Calculated properties

compound, space group, theory, N(EF) including spin-orbit coupling [per eV per atom]
Sc3TiSn2C2, P3m1, r2SCAN meta-GGA, 0.40